Computed values

gaseous CH2FCH2F, name: 1,2-difluoroethane | ωB97M-V without VV10//ωB97X-D3(BJ) | μ 2.73 D | mean electronic polarisability at zero frequency 4.42 Å³